Simulation summary

* HF adsorbed on α-quartz SiO2(0001) with 9.7 geminal silanols per nm², coverage 0.70 per nm², intact: r2SCAN+rVV10 min. d(H···O), H-bond with the adsorbed molecule's F-H as the donor 1.51 angstrom, largest change in F–H bond distance upon adsorption 0.052 angstrom
* H2O2 adsorbed on TiN(111), with a full layer of NH in the places of the next N, coverage 1.08 per nm², intact: r2SCAN+rVV10 (remark: an idealized termination; at best metastable, as a reacted form is lower in r2SCAN+rVV10) min. d(H···N), H-bond with the adsorbed molecule's O-H as the donor 2.04 angstrom, largest change in O–H bond distance upon adsorption 0.019 angstrom, largest Δr(O–O) upon adsorption 0.002 angstrom
* SiMe3(NHSiMe3) adsorbed on amorphous Al2O3 with 7.2 OH per nm², intact molecule, surface coverage 0.45 nm^-2: r2SCAN+rVV10 (remark: one small patch, and a learned potential made the glass; the surface is metastable, as it has a lower form) min. d(H···N), H-bond with surface O-H as the donor 1.91 angstrom, largest change in Si–N bond distance upon adsorption 0.032 angstrom
* HBr adsorbed on a free monolayer of h-BN, coverage 0.74 per nm², intact: r2SCAN+rVV10 min. d(H···N), H-bond with the adsorbed molecule's Br-H as the donor 2.12 angstrom, largest change in Br–H bond distance upon adsorption 0.015 angstrom
* NH3 adsorbed on zinc-blende ZnS(110), with one H2S for each top Zn, a third of them split into SH and H, coverage 0.82 per nm², intact: r2SCAN+rVV10 (remark: the surface is metastable, as it has a lower form; at best metastable, as a reacted form is lower in r2SCAN+rVV10) min. d(H···N), H-bond with surface S-H as the donor 1.73 angstrom, largest change in N–H bond distance upon adsorption 0.004 angstrom
* RuCpEt(CO)2 adsorbed on Si(100)-(2×1), with one OH and one H on each dimer, and every OH on the same side of the row, intact molecule, surface coverage 0.85 nm^-2: r2SCAN+rVV10 shortest donor-H-to-acceptor distance in O-H···O hydrogen bonds from the surface 1.93 angstrom
* HNMe2 adsorbed on hydroxylated wurtzite ZnO(10-10), with 3.0 terminal OH, 3.0 bridging OH and 3.0 H2O per nm², intact molecule, surface coverage 0.75 nm^-2: r2SCAN+rVV10 min. d(H···N), H-bond with surface O-H as the donor 1.49 angstrom, largest change in N–H bond distance upon adsorption 0.016 angstrom, largest change in C–N bond distance upon adsorption 0.011 angstrom
* SiMe3(OMe) adsorbed on β-Si3N4(0001) with 6.0 F and 6.0 NH per nm², intact molecule, surface coverage 0.67 nm^-2: r2SCAN+rVV10 min. d(H···O), H-bond with surface N-H as the donor 1.96 angstrom, largest change in Si–O bond distance upon adsorption 0.012 angstrom
* HCl adsorbed on Si0.5Ge0.5(100)-(2×1), with one Cl on each dimer atom, coverage 0.82 per nm², intact: r2SCAN+rVV10 (remark: one random arrangement of the alloy) shortest H-bond donated by the adsorbate (Cl–H···Cl, H···acceptor distance) 2.53 angstrom, largest change in Cl–H bond distance upon adsorption 0.007 angstrom
* HNMe2 adsorbed on 4H-SiC(0001), with one OH on each top Si atom, intact molecule, surface coverage 1.02 nm^-2: r2SCAN+rVV10 (remark: an idealized termination) min. d(H···N), H-bond with surface O-H as the donor 1.50 angstrom
* hydroxylated anatase TiO2(001) (4.7 terminal OH per nm²) with adsorbed Mo(CO)6, intact molecule, surface coverage 0.78 nm^-2: r2SCAN+rVV10 (remark: the real surface's reconstruction is left out) shortest donor-H-to-acceptor distance in O-H···O hydrogen bonds from the surface 2.15 angstrom, largest change in Mo–C bond distance upon adsorption 0.015 angstrom